low-density amorphous structure of InGaZnO4 at 5.24 grams per cubic centimetre, O atom (bonded to 2 Ga and 1 Zn; 3.83 Å from the defect) at interstitial H (charge +1; as a hydroxyl; nearest metals Ga at 2.4 Å, Ga at 2.5 Å, Zn at 2.9 Å, Zn at 3.1 Å and Ga at 3.2 Å) by r²SCAN (remark: not checked against measurements; a learned potential made the glass; without the cell's charged background, about 0.2 eV higher per unit of positive charge; with the core hole its sign may differ) → initial-state O 1s core-level binding energy shift relative to the O average in the defect-free film 0.30 eV, initial-state contribution to the O 1s binding energy shift, referenced to the same atom with no defect present 0.20 eV